Computed values

## Ir2Mo (space group No. 62), vacancy: Ir1
r2SCAN, with the LDA for the positron, unrelaxed results
remark: may be much too long
positron lifetime with Ir1 missing: 193 ps